DFT results

amorphous In-Ga mixed oxide with a molar In-to-Ga ratio of 1:1, In atom (neighbours O at 2.01, 2.08, 2.24 and 2.30 Å; nearest metal Ga at 2.82 Å; 2.66 Å from the defect) with the most spin in its sphere at an O vacancy holding one H (charge 0; as H on metal; the missing O was bonded to 1 In and 2 Ga; nearest metals Ga at 2.0 Å, Ga at 2.3 Å, In at 2.4 Å, In at 2.7 Å and In at 3.5 Å)
functional: LAK on r2SCAN geometries
remark: not checked against measurements; a learned potential made the glass; the isotropic part lacks core polarization; this form is never the stable one in HSE06
isotropic hyperfine constant A_iso of ¹¹⁵In: 2722 MHz
smallest-magnitude principal value of the ¹¹⁵In hyperfine tensor: 2634 MHz
middle eigenvalue of the In-115 hyperfine matrix (ordered by magnitude): 2641 MHz
A_max(¹¹⁵In) (hyperfine principal value of largest magnitude): 2892 MHz

m-zirconium(IV) oxide, complex of a Ta-on-Zr substitution and a N-on-O substitution, in its lowest form at each charge
functional: HSE06
remark: the pair may not be bound; the supercell may bias an open shell's anisotropy; not checked against measurements
lowest principal value of the force dipole tensor at defect charge q = +3, Fermi level at the top of the valence band (positive when it dilates the crystal): -5.4 eV
intermediate principal value of the elastic dipole tensor (positive = expansive) for charge state +3, Fermi level at the VBM: -0.9 eV
elastic dipole tensor, max. principal value (q = +3, E_F at VBM, > 0 for expansion): 9.0 eV

RuSi in Pm-3m, Mn on Ru's site
functional: PBEsol on r2SCAN geometries
remark: not checked against measurements
solution energy of Mn relative to bulk Mn and bulk Ru: 0.33 eV

CuAu-I GaAlAs2, Mn interstitial, an ordered alloy
functional: r2SCAN
Bader charge of the Mn atom in charge state +2: 0.93 e
Bader charge of the Mn atom in charge state +1: 0.75 e
Bader charge of the Mn atom in charge state 0: 0.51 e

amorphous In-Ga-Zn-O (In:Ga:Zn = 1:3:6), O atom (bonded to 2 Ga and 1 Zn; 3.08 Å from the defect) (the higher in shift of 2 such) at an O vacancy (charge +2; the missing O was bonded to 1 Ga and 3 Zn; nearest metals Ga at 2.0 Å, Zn at 2.1 Å, Zn at 2.7 Å, Zn at 2.8 Å and Ga at 3.4 Å)
functional: r2SCAN
remark: not checked against measurements; a learned potential made the glass; without the cell's charged background, about 0.2 eV higher per unit of positive charge; with the core hole its sign may differ
initial-state O 1s core-level binding energy shift relative to the O average in the defect-free film: 0.59 eV
O 1s binding energy shift in the initial-state approximation, relative to the same atom without the defect: 0.14 eV

the reaction CH3OH* → CH3O* + H* on Sc/Si-terminated ScSi(010) (axes c < a < b)
functional: harmonic transition-state theory on rev-vdW-DF2
remark: this method missed its lab check on barriers
decadic logarithm of the forward rate coefficient in s⁻¹ at 200 °C: 9.9
decadic logarithm of the forward rate coefficient in s⁻¹ at 300 °C: 10.3
decadic logarithm of the forward rate coefficient in s⁻¹ at 400 °C: 10.6
base-10 logarithm of the per-site reverse rate constant in s⁻¹ at 300 °C and unit coverages: -2.0
log₁₀ of the surface reaction probability per collision from the gas phase at 300 °C: 0.0

TiN(100) (clean surface), C atom (in C2H6ClSi; bonded to 3 H and Si; one of 2 alike) of reacted SiMe2Cl2 (split into C2H6ClSi (on Ti) and Cl (on Ti)), coverage 0.86 per nm²
functional: r2SCAN+rVV10
remark: other products may be lower
C–H bond length: 1.09 Å
C–Si bond length: 1.88 Å
height z (z = 0 at the top heavy atom of the adsorbate-free surface): 3.7 Å

gas-phase abstraction Al(CH3CH(CH3)O)(CH3)2 + Br → Al(CH3CH(CH3)O)(CH2)(CH3) + HBr
functional: PW6B95-D3(BJ)//ωB97X-D3(BJ)
remark: the same calculation in ωB97M-V missed its lab check on activation energies; the saddle lies below the separated products
enthalpy barrier at 298 K with respect to the free reactants on the doublet potential energy surface: 30.6 kJ/mol

the reaction SiH2I2* → SiHI2* + H* on Si-terminated NiSi2(111) precovered with 1.7 PF3 per nm², 1.15 nm² cell
functional: r2SCAN+rVV10//rev-vdW-DF2
remark: the same calculation in rev-vdW-DF2 missed its lab check on clean surfaces' barriers; it binds differently on the clean surface
transition-state destabilization relative to the clean surface, both energies referenced to the gas (positive = less stable): -0.24 eV

C_Ga near the Si3N4/GaN polar-face interfaces, 0.5 Å into the GaN from interface 1, the Ga face, (0001), of GaN against Si3N4
functional: HISS
remark: one site in one model; a metastable level in HSE06; the same calculation in HSE06 missed its lab check
E_t − E_v (+1/0), GaN: 3.49 eV

the aqueous cleavage of the Ge-Ge bond of Ge(OGeH3)2(GeH3)-GeH3 (a cluster model of germanium under its native oxide) by OH⁻, 3 further explicit waters, etchant at 1 mol/L, associative path
functional: ωB97M-V/SMD//B3LYP-D4
remark: this method missed its lab check
G(reactant complex) − G(separated reactants) at 25 °C: 31.0 kJ/mol
activation free energy from the separated reactants to the first transition state (Ge–O bond formation) at 25 °C: 38.0 kJ/mol
relative free energy ΔG of the adduct IM1 at 25 °C (separated reactants taken as zero): 25.4 kJ/mol
free energy of the second transition state (Ge–Ge bond breaking) with respect to the isolated reactants at 25 °C: 53.1 kJ/mol
Gibbs free energy of the second intermediate (bond cleaved, new group on the central atom) relative to the separated reactants at 25 °C: 44.5 kJ/mol
Gibbs energy ΔG of transition state 3 (hydrogen transfer step) with respect to infinitely separated reactants at 25 °C: 71.8 kJ/mol

indium gallium zinc oxide (InGaZnO4) in P2/m, No. 10, complex of a W-on-In substitution and a Li-on-Zn substitution, Ga and Zn ordered in rows, charge +1, spin 1/2, on the In site with 6 O at a mean 2.19 Å, about C1 symmetry, nucleus: O with 1 W at 2.04 Å, 1 Zn at 2.05 Å and 2 In at 2.19 to 2.24 Å, 2.04 Å from the atom with the most spin
functional: HSE06
remark: sensitive to the k-mesh
integrated p spin density inside the atomic PAW sphere: 0.011 electrons